| Formula | Functional | Remark | Activation barrier from the adsorbed reactant [eV] |
|---|---|---|---|
| the reaction MoO(OH)Cl2* → MoO2Cl2* + H* on Mo(110) | r2SCAN+rVV10//rev-vdW-DF2 | the same calculation in rev-vdW-DF2 missed its lab check | 0.56 |